First-principles data

r2SCAN+U+rVV10 gives triclinic NaWF6 (space group P-1) a dNN(W–F) of 1.88 angstrom and a dNN(Na–F) of 2.23 angstrom.
r2SCAN+rVV10 predicts that monoclinic CaLa2ScSe4 (space group P2/m) has a calculated band gap of 0.0 eV.
r2SCAN predicts that monoclinic Sc6PtAs2S3 (space group C2/m) has a reflectance at 450 nm of 32 %, a reflectance at 550 nm of 32 %, a reflectance at 633 nm of 32 % and a reflectance at 650 nm of 33 %.
r2SCAN gives Sc2Mg2CuAu2Zn (space group P-4m2) a volume per atom of 18 Å³/atom.
HSE06 gives triclinic Ag2CuCdBr6 (space group P1) a max. abs. magnetic moment per Cu atom (within atomic spheres) of 0.56 Bohr magnetons.
r2SCAN+U gives monoclinic Co3AlO6 (space group C2/m) a calculated E_CBM − E_VBM in the gapped spin channel of 2.22 eV.
r2SCAN+rVV10 predicts that rhombohedral LaYAsSe (space group R3m) has a dNN(Y–As) of 2.88 angstrom, a dNN(Y–Se) of 2.95 angstrom and a dNN(La–As) of 3.00 angstrom.
r2SCAN predicts that tetragonal Y5Ge2B8 (space group P4/mbm) has a main component Vzz of the EFG tensor at Ge of -9.92 ×10²¹ V/m², an asymmetry parameter η of the Ge EFG tensor of 0.67, a modulus of the germanium nuclear quadrupole coupling e²Qq/h of 47.0 MHz and a highest Ge NQR frequency of 7.54 MHz.
r2SCAN predicts that the 193Ir Mössbauer spectrum of ScHf5Ir6 (space group Immm) has a ⟨δ⟩ relative to Ir metal of 1.07 mm/s.
r2SCAN+U predicts that monoclinic La2CuMnO6 (space group C2/m) has a dNN(Mn–O) of 1.89 angstrom, a dNN(Cu–O) of 1.97 angstrom and a dNN(La–O) of 2.37 angstrom.
HSE06 predicts that YSn2Bi (space group P4/mmm) has a calculated band gap of 0.0 eV.
r2SCAN predicts that tetragonal Ca2YPt4Ga3 (space group P-4m2) has a mean atoms-in-molecules (AIM) charge on Ca of 1.45 e, a mean atoms-in-molecules (AIM) charge on Y of 1.64 e, a mean atoms-in-molecules (AIM) charge on Pt of -1.34 e and a mean atoms-in-molecules (AIM) charge on Ga of 0.27 e.